DFT results

Crystal & Space group & Theory & Remark & Formation energy referenced to the P312 phases of RbGaGeBr6 and RbGaGeCl6 [meV/atom] \\
\hline
RbGaGeBr5Cl & P1, no. 1 & DFT-PBEsol & doubtful: the cell and its end members may not have kept one structure & -0.035 \\
RbGaGeBr2Cl4 & C2, no. 5 & SCAN+rVV10 & doubtful: the cell and its end members may not have kept one structure & -3.852 \\